Simulation summary

Q: What does ωB97M-V//r2SCAN+rVV10 with a CCSD(T) cluster correction give for the etch step (*O)Si(CH3)3 + FNO(g) → (*O)SiF(CH3)2 + CH3(NO)(g) (FNO replacing CH3) on α-cristobalite SiO2(101) with 2.4 -OSi(CH3)3 nm⁻² and 2.4 OH nm⁻² (simulation cell with a 1.63 nm² cross-section parallel to the surface) (remark: r2SCAN+rVV10 missed its lab check on barriers; a lower path may exist; a structure isn't fully relaxed)?
A: The reverse activation barrier relative to the adsorbed products is 3.88 eV.

Q: What does rev-vdW-DF2//r2SCAN+rVV10 give for the reaction AlHMe2 → AlMe2* + H* (dissociative adsorption) on bare Rh(111) (0.99 nm² cell) (remark: r2SCAN+rVV10 missed its lab check on barriers; a higher saddle may lie on the way; its electronic state is in doubt; other bonds change too; r2SCAN+rVV10's magnetism here may be an artefact; the saddle covers only a later part of the step)?
A: The activation energy of the reverse reaction is 0.10 eV.

Q: What does r2SCAN+rVV10 give for the reaction SiH4(g) → SiH3* + H* (dissociative adsorption; SiH3 goes to the Ga adatom and H to the Ga rest atom) at an adatom and the nearest rest atom (bare Ga and bare Ga) on clean GaN(0001)-2×2 with Ga adatoms (1.05 nm² cell) (remark: this method missed its lab check on barriers; other bonds change too; the product isn't quite the equation's)?
A: The activation energy of the reverse reaction is 1.13 eV.

Task: estimate the r²SCAN result for oxygen vacancy (V_O) close to the interface between amorphous HfO2 and amorphous InGaZn4O7 (0.6 Å into the amorphous InGaZn4O7 from interface 1, total charge +2, reaction: H in the O vacancy + H on a nearby anion → the vacancy + H2) (remark: one path at one site in one model; may include a change elsewhere in the stack; the end is hardly a minimum; the products have a lower arrangement; not checked against measurements).
Answer: reverse reaction barrier 0.03 eV and energy of reaction (final minus initial state) 0.74 eV

Q: What does r²SCAN give for a near-interface Ge dangling bond with two Si and one Ge back-bonds at SiO2 on strain-relaxed Si0.25Ge0.75(001) (0.9 Å into the Si0.25Ge0.75 from interface 1, total charge 0, reaction: Ge-H → bare Ge + H in a nearby bond) (remark: one path at one site in one model; the products have a lower arrangement; the same calculation in HSE06 missed its lab check)?
A: The reverse reaction barrier is 0.34 eV and the energy of reaction (final minus initial state) is 1.78 eV.

Q: What does rev-vdW-DF2//r2SCAN+rVV10 give for the etch step (*Ge)SiF3 + HF(g) → *GeH + SiF4(g) (HF breaking the last Si-Ge back bond; once the site has reacted with 2 F2; Ge in place of two of the site's Si neighbours) on Si(100)-(2×1), with one F on each dimer atom (1.18 nm² cell) (remark: r2SCAN+rVV10 missed its lab check on barriers; a barrierless path may exist; a higher saddle may lie on the way; a lower path may exist; other bonds change too; the saddle covers only a later part of the step; the saddle covers only part of the step)?
A: The reverse activation barrier relative to the adsorbed products is 1.76 eV.

Task: estimate the ωB97M-V//r2SCAN+rVV10 result for the etch step PF3(g) → F (on 1 Hf) + PF2 (on 2 Hf and 1 O) (PF3 breaking its P-F bond) on uncovered monoclinic HfO2 (-111) (simulation cell with a 1.31 nm² cross-section parallel to the surface) (remark: not checked against measurements; the path starts from an adduct; the saddle covers only a later part of the step; the saddle covers only part of the step).
Answer: activation energy of the reverse reaction 0.07 eV

Q: What does r2SCAN+rVV10 give for the etch step PF3(g) → F (on 3 Sr and 1 Ti) + PF2 (on 1 O and 2 Sr) (PF3 breaking its P-F bond) on pristine SrO-terminated (001) facet of SrTiO3 in its tetragonal phase (simulation cell with a 1.21 nm² cross-section parallel to the surface) (remark: not checked against measurements; the path starts from an adduct; the saddle covers only a later part of the step; the saddle covers only part of the step; the saddle may be that of another motion)?
A: The activation energy of the reverse reaction is 0.34 eV.

Task: estimate the HISS result for oxygen vacancy (V_O) close to the interface between amorphous ZrO2 and amorphous SiO2 (5.6 Å into the amorphous ZrO2 from interface 1, total charge +1, reaction: H in the O vacancy → the vacancy + H on a nearby anion) (remark: one path at one site in one model; the products have a lower arrangement; not checked against measurements).
Answer: reverse reaction barrier 0.26 eV and energy of reaction (final minus initial state) 2.63 eV

Q: What does HSE give for an O vacancy near the interface of amorphous HfO2 on amorphous In3GaZn2O8 (0.5 Å into the amorphous In3GaZn2O8 from interface 1, total charge +2, reaction: H in the O vacancy + H on a nearby anion → the vacancy + H2) (remark: one path at one site in one model; not checked against measurements)?
A: The reverse reaction barrier is 0.13 eV.

Task: estimate the r2SCAN+rVV10 result for the reaction WCl5 → WCl4* + Cl* (dissociative adsorption) on bare Ru(0001) (1.01 nm² cell) (remark: this method missed its lab check on barriers; other bonds change too).
Answer: activation energy of the reverse reaction 0.85 eV

Task: estimate the RPBE result for a Si dangling bond (backed by two O and one Ge) near the interface of SiO2 on Ge(001) (1.1 Å into the amorphous SiO2 from interface 2, total charge 0, reaction: Si• + H2O → Si-OH + H) (remark: one path at one site in one model; the released atom ends up bonded, not free; more than one step, with one saddle converged; not checked against measurements).
Answer: reverse reaction barrier 0.82 eV